| Compound | Symmetry | Method | Enthalpy of formation [eV per atom] | experimental value |
|---|---|---|---|---|
| potassium trihydrogen selenite | Pbcn | optB86b-vdW | -1.11 | formation enthalpy = -1329.1 kJ/mol (polycrystal, 298.15 K, solution calorimetry) |